Simulation summary

GeF₂ (germanium(II) fluoride) (Pnma, orthorhombic), +3% uniaxial strain along [010] by vdW-DF -> electron effective mass m* 1.07 m0
Hf2N2O (Cm), +6.75% shear strain between [010] and [100] by PBEsol -> electron effective mass m* 1.12 m0
Pb2ZrTiO6 (R3m), +0.5% biaxial strain in the (0001) plane by LDA (remark: doubtful) -> electron effective mass m* 1.38 m0
Cs₆OI₄ (R-3c, rhombohedral) by PBE -> electron effective mass m* 0.35 m0
ZrTiO₄ (zirconium titanate) (P2₁/m, monoclinic), at 3 GPa by LDA (remark: doubtful: the cell's symmetry or starting geometry may have kept it from a lower structure) -> electron effective mass m* 1.07 m0
WMoO₆ (Amm2, orthorhombic), +1.6% biaxial strain in the (001) plane, other dimensions held by r²SCAN -> electron effective mass m* 0.45 m0
LaYAl2O6 (I-42m), +0.8% uniaxial strain along [100] by r²SCAN -> electron effective mass m* 0.64 m0
Na7LiB4O10 (P1), +1% biaxial strain in the (001) plane by PBE -> electron effective mass m* 0.54 m0
LuCsC₂O₆ (C2/c, monoclinic), +2% uniaxial strain along [100], other dimensions held by PBE -> electron effective mass m* 1.02 m0
MgCo₂O₄ (magnesium cobaltite) (Pmmn, orthorhombic), -3.6% biaxial strain in the (100) plane by r²SCAN -> electron effective mass m* 1.22 m0
kesterite ZnAg₂SiSe₄, -1% uniaxial strain along [100] by PBE -> electron effective mass m* 0.10 m0
Ba2ZrSnO6 (P4/mmm) by PBEsol -> electron effective mass m* 0.39 m0
InSe (indium(II) selenide), two-dimensional structure, -1.5% biaxial strain in its plane by PBE+D3(BJ)+SOC -> electron effective mass m* 0.18 m0
NaK₃Te₂O₆ (P-3, trigonal) by PBE+D3(BJ) -> electron effective mass m* 1.19 m0
hexagonal gadolinium sesquioxide by PBEsol (remark: doubtful) -> electron effective mass m* 3.14 m0
CuK₅Sb₂ (R-3m, rhombohedral), +2.4% biaxial strain in the (0001) plane, other dimensions held by vdW-DF-cx -> electron effective mass m* 0.19 m0
Zn4Ga2O7 (P63/mmc) by PBEsol -> electron effective mass m* 0.18 m0
cubic lanthanum aluminium oxide, -0.8% biaxial strain in the (001) plane by PBE -> electron effective mass m* 0.56 m0
Bi2Te2S, sheet, +2% biaxial strain in its plane by PBE -> electron effective mass m* 0.09 m0
CdI₂ (cadmium diiodide), two-dimensional structure by LDA -> electron effective mass m* 0.42 m0
Zr₂HfSiO₈ (I-4, tetragonal) by PBE (remark: doubtful) -> electron effective mass m* 2.73 m0
Ge₂SiN₄ (Pm, monoclinic), +1% uniaxial strain along [010] by PBE+D3(BJ) -> electron effective mass m* 0.34 m0
CsSrBr₃ (cesium strontium bromide) (Pnma, orthorhombic) by LAK -> electron effective mass m* 0.38 m0
MnSO₄ (manganous sulfate) (Cmcm, orthorhombic), -0.75% biaxial strain in the (100) plane by PBE -> electron effective mass m* 1.89 m0
tetragonal zinc(II) fluoride, +3% uniaxial strain along [001], other dimensions held by LDA -> electron effective mass m* 0.42 m0
HfWO5 (Pmn21) by r²SCAN -> electron effective mass m* 0.76 m0
CaPbZr2O6 (Amm2), at 16 GPa by PBEsol -> electron effective mass m* 0.76 m0
CdS (cadmium monosulfide) (P6₃mc, hexagonal) by PBE -> electron effective mass m* 0.12 m0; vs expt.: CdS (wurtzite, P63mc): electron mass = 0.208 m_e
SnTiMg₂O₆ (R3, rhombohedral), -2.4% biaxial strain in the (10-10) plane by PBEsol -> electron effective mass m* 0.80 m0
BiAlSr₂O₆ (Fm-3m, cubic), at 3 GPa by rev-vdW-DF2 -> electron effective mass m* 0.19 m0
GeSi₂O₆ (C2/c, monoclinic) by GLLB-SC -> electron effective mass m* 0.56 m0
AlInSc₂O₆ (R3, rhombohedral) by PBE -> electron effective mass m* 0.49 m0